Q: What does DFT (r2SCAN) give for CoNiGeSi (No. 26)?
A: The density of states within about 0.2 eV of the Fermi level is 0.301 states/eV per atom.

Task: estimate the DFT (PBEsol) result for TiNbRu2 (P4/mmm).
Answer: density of states within about 0.2 eV of the Fermi level 0.753 states/eV per atom and mean Fermi velocity 3.535 10⁵ m/s

Task: estimate the DFT (r2SCAN) result for the (11-20) surface plane of Si2CGe (No. 160) (8.8 Å film).
Answer: density of states within about 0.2 eV of the Fermi level 0.213 states/eV per atom

Q: What does BLYP give for the (11-20) surface plane of AuAg3 intermetallic (No. 166) (5.7 Å film) (remark: doubtful)?
A: The density of states within about 0.2 eV of the Fermi level is 0.288 states/eV per atom.

Task: estimate the DFT (r2SCAN) result for the (111) surface plane of VPt3 intermetallic (No. 221) (9.1 Å film).
Answer: density of states within about 0.2 eV of the Fermi level 0.998 states/eV per atom, spin polarisation near the Fermi level 37.55 % and largest spin moment on one atom 1.847 μB

Q: What does DFT (PBEsol) give for the (001) surface of CrB-type CaSi (Cmcm) (3.9 Å film)?
A: The density of states within about 0.2 eV of the Fermi level is 1.231 states/eV per atom.

Task: estimate the DFT (PBEsol) result for tantalum niobium carbide (Ta2NbC3) (No. 71).
Answer: density of states within about 0.2 eV of the Fermi level 0.314 states/eV per atom

Task: estimate the DFT (PBEsol) result for hcp metallic silver (No. 194).
Answer: density of states within about 0.2 eV of the Fermi level 0.296 states/eV per atom and mean Fermi velocity 12.98 10⁵ m/s

Q: What does DFT (LDA) give for a film with its surfaces parallel to the (0001) planes of technetium (about 9 Å thick, with W for the outermost Tc)?
A: The density of states within about 0.2 eV of the Fermi level is 1.159 states/eV per atom.

Task: estimate the DFT (PBE) result for the (001) surface plane of TaAl12 intermetallic (No. 204) (7.7 Å film).
Answer: density of states within about 0.2 eV of the Fermi level 0.404 states/eV per atom

Q: What does DFT (LDA) give for the (110) surface plane of platinum nickel silicide (PtNiSi2) (No. 26) (9.0 Å film)?
A: The density of states within about 0.2 eV of the Fermi level is 0.383 states/eV per atom.

Q: What does DFT (PBEsol) give for tantalum manganese germanide (TaMnGe4) (No. 12)?
A: The density of states within about 0.2 eV of the Fermi level is 0.396 states/eV per atom, the spin polarisation near the Fermi level is 10.29 % and the largest spin moment on one atom is 1.353 μB.